DFT results

Al2 As1 B3 P4 (R3m, #160) by SCAN → orientationally averaged effective hole mass (harmonic average) 0.404 m₀
C28H26Ge2 (P-1, #2) by TASK (remark: doubtful) → orientationally averaged effective hole mass (harmonic average) 5.103 m₀